compound  space group  case  functional  remark  result
monoclinic zirconium(IV) oxide  P21/c, monoclinic  interstitial H atom (H(i)), charge 0, spin 1/2, about C1 symmetry, nucleus: O with 4 Zr at 2.15 to 2.29 Å, 2.15 Å from the atom with the most spin  r2SCAN on HSE06 geometries  this charge is never the stable one; in a test radical the isotropic part was over 25% off the all-electron value  isotropic hyperfine parameter a for ¹⁷O -3.70 MHz; ¹⁷O axial hyperfine parameter b with A∥ = a + 2b -6.11 MHz
gaseous Sn(C8H15N2)2 (C8H15N2 has SMILES CC(C)(C)N=C1CCC[N-]1)  -  from the crystal with space group P21/c, 4 formula units per primitive cell  rev-vdW-DF2  -  dipole moment μ 1.86 D; average Sn–N bond length 2.318 Å
gas-phase reaction Hf(MeCp)2(CH3)2 + SiH3OH → Hf(OSiH3)(MeCp)2(CH3) + CH4  -  second reactant: a molecular model of a lone silanol, in its smallest model; surface modeled: silica  transition-state theory with Eckart tunneling on PW6B95-D3(BJ)//ωB97X-D3(BJ)  not checked against measurements  log10 of the bimolecular rate constant in cm³/(molecule·s) at 100 °C (high-pressure limit) -16.8; log10 of the bimolecular rate constant in cm³/(molecule·s) at 200 °C (high-pressure limit) -16.7; log10 of the bimolecular rate constant in cm³/(molecule·s) at 300 °C (high-pressure limit) -16.6; log10 of the bimolecular rate constant in cm³/(molecule·s) at 400 °C (high-pressure limit) -16.5
Pt in place of one Al atom in the top plane of the Al(111) surface  -  -  BEEF-vdW on rescaled rev-vdW-DF2 geometries  the same calculation in rev-vdW-DF2 missed its lab check on pure metals; reference state: run without spin, though it may be magnetic  ΔE_seg (this site minus the equivalent site at 4.7 Å depth) -0.04 eV
monoclinic hafnium(IV) oxide  -  substitutional Au impurity at the Hf site (Au(Hf)), spin-polarized, total moment 1 μB at charge state +2 and 0 μB at charge state +1  hybrid DFT (HSE06)  -  total mass-weighted distortion ΔQ (+2/+1) 2.99 amu^½ Å; largest atom displacement on changing charge state, +2/+1 0.14 Å
4H-carborundum  P63mc, hexagonal  substitutional Rh impurity at the C site (Rh(C)), 4H phase, carbon k position, q = +1, 1×10²⁶ defects/m³, orientation-averaged, no scattering by free electrons or holes  HSE06 (partly with r2SCAN force constants) + T-matrix and Boltzmann transport  the same calculation in r2SCAN missed its lab check on dopants that give free carriers; the defect's scattering is probably a little low; from a small supercell, whose images affect the defect strongly  lattice thermal conductivity at room temperature with a boundary scattering length of 20 nm 23.6 W/mK; lattice thermal conductivity at room temperature with a boundary scattering length of 100 nm 46.8 W/mK; lattice thermal conductivity at room temperature with a boundary scattering length of 1000 nm 72.6 W/mK
Al adatom on Al/Sc-terminated C15 Al2Sc(110)  -  bulk-truncated surface, most stable termination  DFT-PBEsol  the same calculation in r2SCAN missed its lab check on pure metals' adatoms; this ideal face wouldn't be stable in equilibrium  Em (∥ [-110]) 1.64 eV
NH2-functionalized Si(100)-(2×1) with one NH2/H pair on each dimer, identically oriented throughout the row  -  reaction N-H* + SiH(NMe2)3 → N-SiH(NMe2)2* + HNMe2 (first ligand exchange), cell area 1.18 nm²  r2SCAN+rVV10  -  TS bond length of the new H-N bond 1.14 Å; TS bond length of the new Si-N bond 2.45 Å; TS bond length of the scissile N-H bond 1.50 Å; TS bond length of the scissile Si-N bond 1.87 Å; lower bound on the imaginary frequency of the transition state 352 cm^-1
amorphous SiCN:H dielectric whose H atomic fraction is 39% (represented by Si36N22C28H54)  -  one Xe atom, bottleneck geometry for a single cell: centre to nearest atom of the empty glass 2.03 Å, shortest guest–glass separation Xe···H 2.32 Å  PBE0-D3(BJ) on r2SCAN+rVV10 geometries  not checked against measurements; the glass is a bond-switching model  activation energy for permeation, from the gas phase to the top of the easiest path through the glass 1.24 eV; energy barrier for diffusion along the easiest path through the glass (highest point minus lowest-energy site) 1.15 eV
gas-phase oxidative addition of SiH2Cl2 to Co(CO)2(NO) to form CoH(SiHCl2)(CO)2(NO)  -  -  ωB97X-D3(BJ)  spin-contaminated  transition-state entropy at 298 K and 1 bar (relative to the separated reactants, singlet path) -184.2 J/(mol K); zero-point contribution to the transition-state enthalpy (relative to the separated reactants, singlet path) 5.3 kJ/mol
zero-bias MIM junction of FE Hf0.5Zr0.5O2(001) (Pca2_1) with Zr(0001) on both sides  -  8 cation monolayers, chemically ordered, hcp Zr epitaxially strained to the ferroelectric, atomically sharp interfaces, monodomain, P referenced to the Fm-3m fluorite phase  TASK on r2SCAN+rVV10 geometries  the same calculation in HSE06 missed its lab check; the electrode is strained by up to 6.6%; an electrode reconstructed  electron Schottky barrier height with polarization pointing away from the interface 1.18 eV; n-type Schottky barrier with polarisation pointing towards the interface 1.59 eV; hole Schottky barrier height with polarization pointing away from the interface 4.16 eV; hole Schottky barrier height with polarization pointing toward the interface 3.74 eV
strontium titanium trioxide (SrTiO3)  Pm-3m, cubic  cubic perovskite-type, shear loading on the (110)[1-10] system, other σij = 0  DFT (r2SCAN)  in r2SCAN the structure is unstable, or nearly so, even before it's strained  interatomic distance of the most elongated Ti-O neighbor pair at 17.5% applied shear strain 2.171 Å; interatomic distance of the most elongated Ti-O neighbor pair at 21% applied shear strain 2.224 Å; interatomic distance of the most elongated Ti-O neighbor pair at 24.5% applied shear strain 2.278 Å; interatomic distance of the most elongated Ti-O neighbor pair at 28% applied shear strain 2.334 Å; interatomic distance of the most elongated Ti-O neighbor pair at 31.5% applied shear strain 2.389 Å; interatomic distance of the most elongated Ti-O neighbor pair at 35% applied shear strain 2.446 Å
isolated Be⁰–Ne⁰ atom pair  -  stationary Ne atom bombarded by Be at the stated lab energy, classical treatment, repulsive wall only, lowest state found  scalar-relativistic r2SCAN  not checked against measurements  cross-section for nuclear stopping at an energy of 145 eV 76.5 eV Å²; cross-section for nuclear stopping at an energy of 434 eV 112 eV Å²; cross-section for nuclear stopping at an energy of 1447 eV 123 eV Å²; cross-section for nuclear stopping at an energy of 4340 eV 116 eV Å²
platinum (111) surface, bare before adsorption, with 15.0 × 10¹⁴ Cl atoms/cm² adsorbed  -  0.80 nm² supercell  rev-vdW-DF2//r2SCAN+rVV10  a rebuilt layer, which a real surface needn't reach; r2SCAN+rVV10 missed its lab check on level shifts; r2SCAN+rVV10's magnetism here may be an artefact  surface work function 7.01 eV; work function shift with respect to the unmodified surface 1.08 eV
As-doped wurtzite Al0.67Sc0.33N (2.08% anion substitution)  -  σ = 0, single SQS configuration, Al32Sc16N47As  hybrid DFT (HSE06)  not checked against measurements  lattice parameter a 3.283 Å; c-axis lattice constant 5.009 Å
Pca2₁ Hf0.5Zr0.5O2 with Y on 12.5% and Nb on 12.5% of the cation sites  -  unstressed, a single quasi-random Hf12Zr12Y4Nb4O64 supercell, uniform P reversal in which polar and spacer layers trade places  DFT-PBEsol  not checked against measurements  energy difference between the reversed and initial states at fixed dopant positions -6.5 meV per formula unit; ½ΔP on switching, c-axis component 53.1 μC/cm²
freestanding (101)-oriented rutile TiO2 (P42/mnm) film 6 cation layers thick  -  -2% in-plane biaxial strain, unpassivated  r2SCAN on r2SCAN+rVV10 geometries  not checked against measurements  surface formation energy (mean of both faces, relative to the equally strained crystal) 1.3 J/m²; magnitude of the vacuum-level step across the film 0.00 eV
TiN(100) (clean surface)  -  reaction [C2H3O2]* + Mo(NtBu)2(NMe2)2 → NMe2* + [C2H3O2]Mo(NtBu)2(NMe2)* (Mo(NtBu)2(NMe2)2 = bis(tert-butylimido)bis(dimethylamido)molybdenum) at a full inhibitor layer of acetic acid (bound by AcOH → C2H3O2* + ½ H2; 5.6 per nm²), less one molecule per cell,, surface cell area 1.78 nm²  r2SCAN+rVV10  other bonds change too  Bader net atomic charge of the reacting Ti at the saddle point 2.00 e; Bader net atomic charge of the reacting O at the saddle point -1.27 e; Bader net atomic charge of the reacting Mo at the saddle point 2.27 e; Bader net atomic charge of the reacting N at the saddle point -1.16 e
an SnS-type monolayer of GeSe  -  at +4% biaxial strain, in a form with the polar displacement turned along the zigzag axis, on the polar form's lattice  r2SCAN+rVV10  not checked against measurements  E_tot w.r.t. the polar form 660.46 meV per 4-atom cell
gaseous GeFI  -  name: fluoroiodogermylene  r2SCAN-D4//ωB97X-D3(BJ)  this method's mean absolute error is over its lab check's limit  IP_vert 9.67 eV
a-InGaZnO (In:Ga:Zn = 3:2:1)  -  O atom (bonded to 2 In, 1 Ga and 1 Zn at 1.86 to 2.23 Å), pristine structure from quench run 1  DFT (r2SCAN)  such values missed their lab check; a learned potential made the glass  ¹⁷O QCC (C_Q) -1.46 MHz; ηQ 0.87
freestanding (011)-oriented Hf0.5Zr0.5O2 thin film 12 cation layers thick, cut from the ferroelectric orthorhombic Pca2_1 phase  -  spontaneous polarization along c, Hf and Zr on alternating atomic planes, 1 × 2 lateral cell, positive face gains and negative face loses 1 O²⁻ per 75 Å²  r2SCAN+rVV10  not checked against measurements; the k-mesh can miss a band edge  EA (bulk band edge, positive polar face) 1.79 eV; Eea relative to the bulk conduction-band edge (negatively polarised face) 1.79 eV
Mo(110)-(2×1) with 0.5 ML of O in threefold hollow sites  -  surface Mo atom (bonded to 2 O and 10 Mo, and to N of the adsorbate; 1.0 Å below the adsorbate-free surface's top heavy atom) beside intact adsorbed SiMe2(NMe2)2, coverage = 0.89/nm2  PBEsol ΔSCF on r2SCAN+rVV10 geometries  its lab check passed, but had no case like this  Mo 3d5/2 binding energy (referenced to the Fermi level, calibrated to one measured line) 228.32 eV; Mo 3d5/2 core-level shift with respect to the substrate line 0.42 eV
the gas-phase ligand exchange WOCl4 + AlH(CH3)2 → WH(O)Cl3 + Al(CH3)2Cl  -  -  transition-state theory with Eckart tunneling on ωB97M-V//ωB97X-D3(BJ)  not checked against measurements; in ωB97M-V at 300 °C it's limited by collisions, so only an upper bound; one step's saddle wasn't found in DFT; overstated, as the saddle lies below the reactants  log10 of the bimolecular rate constant in cm³/(molecule·s) at 100 °C (high-pressure limit) -9.5; log10 of the bimolecular rate constant in cm³/(molecule·s) at 200 °C (high-pressure limit) -9.5; log10 of the bimolecular rate constant in cm³/(molecule·s) at 300 °C (high-pressure limit) -9.4; log10 of the bimolecular rate constant in cm³/(molecule·s) at 400 °C (high-pressure limit) -9.4
a-InGaZnO (In:Ga:Zn = 3:1:2)  -  O atom (bonded to 2 In and 1 Ga at 1.85 to 2.22 Å), pristine structure from quench run 7  r2SCAN with semicore states  such values missed their lab check; a learned potential made the glass  ¹⁷O QCC (C_Q) 4.82 MHz
adsorbed layer of CN on Si-terminated TaSi2(10-12)  -  supercell area of 1.53 nm²  rev-vdW-DF2  not checked against measurements  mean formation energy per adsorbate at 0.7 per nm², referenced to CH4(g), NH3(g) and H2(g) 1.88 eV; mean formation energy per adsorbate at 2.6 per nm², referenced to CH4(g), NH3(g) and H2(g) 1.87 eV; mean formation energy per adsorbate at 3.9 per nm², referenced to CH4(g), NH3(g) and H2(g) 1.94 eV; mean formation energy per adsorbate at 6.5 per nm², referenced to CH4(g), NH3(g) and H2(g) 2.24 eV
α-cristobalite SiO2(101) with 4.9 single silanols per nm²  -  Br atom (bonded to Al) of intact adsorbed AlBr3, coverage 0.61 per nm²  PBEsol ΔSCF on r2SCAN+rVV10 geometries  its lab check passed, but had no case like this  bromine 3d5/2 ionisation energy referred to the adsorbate-free surface's vacuum level after calibration against a single measured line 74.91 eV
cobalt disilicide (CoSi2)  Fm-3m, cubic  substitutional P impurity at the Si site (P(Si))  RPBE + defect scattering theory  not checked against measurements  dilute-limit defect resistivity per at.% 0.662 μΩ cm per at.%
slab of Al0.25Ga0.75N with Si3N4-covered polar faces  -  N atom (bonded to 3 Si at 1.68 to 1.82 Å; 2.8 Å from the defect's centre; 5.1 Å into the amorphous Si3N4 from the interface at the metal face (0001) of Al0.25Ga0.75N) at an N dangling bond (backed by two Si) (charge -1; 3.2 Å into the amorphous Si3N4 from the interface at the metal face (0001) of Al0.25Ga0.75N) in a stack  PBEsol ΔSCF on HSE06 geometries  atoms' shifts narrowly missed their lab check; one small model of the interface; the defect has rebonded away from its first site; includes this model's interface dipole  N 1s XPS chemical shift relative to the average binding energy inside defect-free Al0.25Ga0.75N -0.18 eV; N 1s binding energy shift due to initial-state effects, relative to the line averaged over the Al0.25Ga0.75N interior before the defect is introduced -0.77 eV; final-state contribution to the N 1s binding-energy shift relative to the mean line inside defect-free Al0.25Ga0.75N 0.59 eV
the reaction cyclo[C(CH2CH3)(SiCl3)CHCHCHCH]* → cyclo[C(CH2CH3)(SiCl2)CHCHCHCH]* + Cl* on Si-terminated NiSi2(111)  -  -  RPBE//rev-vdW-DF2  -  energy of the activated complex relative to the reactant in the gas phase 1.83 eV
the sublimation Al2(dmap)2(Me)4(s) → Al2(dmap)2(Me)4(g)  -  molecular crystal, space group P21/c, 4 formula units per primitive cell, hypothetical packing copied from the In analogue, an ordered model of a disordered crystal  rev-vdW-DF2  this method missed its lab check on differences between like compounds; this functional's sublimation energies depend on the pseudopotentials  electronic sublimation energy (no vibrational corrections) 124.7 kJ mol⁻¹; Δ_subH at 298 K (approximated by static Δ_subE − 2RT) 119.8 kJ mol⁻¹; rigid-molecule static sublimation energy (in-crystal molecular geometry) 127.4 kJ mol⁻¹; negative of the intramolecular strain energy in the crystal -2.7 kJ mol⁻¹
gaseous [HfCl4]2  -  -  PBE0-D3(BJ)  -  closest Hf-Cl separation between the central atom and its ligands 2.303 Å; largest Hf-Cl separation between central Hf and a ligand Cl 2.670 Å; IAO atomic charge at the Hf centre 1.19 e; atoms-in-molecules (AIM) charge of the central Hf atom 2.45 e; central atom–central atom distance 4.024 Å